{"formula": "bare (100) face of TiN vs. amorphous SiO2 with 4.1 OH per nm²", "case": "initial uptake of dicarbonyl(methylcyclopentadienyl)(nitrosyl)molybdenum with no inhibitor, precursor partial pressure 10 Pa", "xc": "transition-state theory on optB88-vdW//r2SCAN+rVV10 (no better than guessing on published processes)", "remark": "r2SCAN+rVV10 missed its lab check on sticking probabilities; first steps on ideal surfaces, not a film's selectivity; one patch of a glass that a learned potential made; the limits are for a further step that takes 1 s or no time; the slab has a lower form; this approach missed its lab check on selectivity; uptake on TiN(100) may be too high", "lower bound on log₁₀(r_TiN(100)/r_SiO2) at 150 °C": 0.0, "upper bound of the log10 uptake-rate ratio of TiN(100) to SiO2 at 150 °C": 11.1}